CaScTaPt$_{2}$ (#119) / DFT-r2SCAN / heat of formation -0.82 eV atom⁻¹
LuScIn$_{2}$N$_{4}$ (#166) / DFT-PBEsol / heat of formation -0.91 eV atom⁻¹
TiAg2In (P2/m) / DFT-PBEsol / heat of formation 0.00 eV atom⁻¹
Li$_{4}$AgAu$_{3}$S$_{4}$ (#12) / rev-vdW-DF2 (remark: doubtful: it includes the strain energy of another functional's geometry) / heat of formation -0.77 eV atom⁻¹
NiPt$_{3}$ (#47) / r2SCAN+rVV10 (remark: doubtful: it includes the strain energy of another functional's geometry) / heat of formation -0.05 eV atom⁻¹
Hf$_{4}$Nb$_{4}$InSn (#65) / PET-OMat-S (machine-learned potential) / heat of formation -0.16 eV atom⁻¹
TiCuAl (#74) / BEEF-vdW / heat of formation -0.30 eV atom⁻¹
HfTiC (#31) / optB86b-vdW / heat of formation -0.67 eV atom⁻¹
VTa (#65) / DFT-r2SCAN / heat of formation 0.09 eV atom⁻¹
Al$_{4}$N$_{2}$AsSb (#25) / SCAN (remark: doubtful: it includes the strain energy of another functional's geometry) / heat of formation -0.57 eV atom⁻¹
LaPdSn (P63/mmc) / PET-MAD-S 1.6 (machine-learned potential) (remark: doubtful: it relaxed to a cell whose proportions differ from the given one's by over 8%) / heat of formation -0.94 eV atom⁻¹
Ga$_{3}$AlAs$_{4}$ (#6) / PET-OMat-S (machine-learned potential) / heat of formation -0.36 eV atom⁻¹
Ag$_{2}$SiS$_{3}$ (#36) / r2SCAN+D3(BJ)-ATM / heat of formation -0.51 eV atom⁻¹
Ca$_{10}$CuAg (#139) / DFT (LDA) / heat of formation -0.05 eV atom⁻¹
Hf$_{3}$ZrN$_{2}$ (#38) / DFT-r2SCAN / heat of formation -1.36 eV atom⁻¹
Ti$_{3}$AuZn$_{2}$ (#99) / PET-OMat-S (machine-learned potential) / heat of formation -0.24 eV atom⁻¹
In$_{2}$Ga$_{2}$AlP$_{5}$ (#160) / BEEF-vdW / heat of formation -0.35 eV atom⁻¹
La$_{3}$As$_{2}$P (#164) / MACE-MPA-0 (machine-learned potential) / heat of formation -1.58 eV atom⁻¹
MgInAlO$_{4}$ (#160) / vdW-DF-cx (remark: doubtful: it includes the strain energy of another functional's geometry) / heat of formation -2.57 eV atom⁻¹
RuIr$_{2}$Zn$_{6}$Pd$_{3}$ (#65) / optPBE-vdW / heat of formation -0.30 eV atom⁻¹
Ga$_{5}$In$_{3}$Sb$_{8}$ (#156) / MACE-MPA-0 (machine-learned potential) / heat of formation -0.14 eV atom⁻¹
Cs2PdBr4 (I4/mmm) / DFT-HSE06 / heat of formation -1.45 eV atom⁻¹
LuZrF6 (Fm-3m) / DFT (LDA) / heat of formation -3.82 eV atom⁻¹
Rb$_{2}$PtS$_{2}$ (#71) / MACE-MPA-0+D3(BJ) (machine-learned potential) / heat of formation -1.01 eV atom⁻¹
HfCdNAs (#166) / DFT-HSE06 (remark: doubtful: it includes the strain energy of another functional's geometry) / heat of formation -0.76 eV atom⁻¹
Mg$_{3}$Sc$_{2}$Os (#123) / DFT-HSE06 / heat of formation -0.29 eV atom⁻¹
BaLaZn$_{2}$Ga$_{2}$ (#164) / DFT-PBEsol / heat of formation -0.46 eV atom⁻¹
GeSiS$_{2}$Se$_{2}$ (#5) / SCAN+rVV10 / heat of formation -0.50 eV atom⁻¹
Li4Zn4AsP3 (Cm) / DFT-HSE06 / heat of formation -0.59 eV atom⁻¹
BaCdPb (#194) / r2SCAN+SOC / heat of formation -0.62 eV atom⁻¹
Y$_{2}$Ga (#140) / optB86b-vdW (remark: doubtful: it includes the strain energy of another functional's geometry) / heat of formation -0.42 eV atom⁻¹
Zr$_{4}$PdLi (#123) / DFT-r2SCAN / heat of formation -0.19 eV atom⁻¹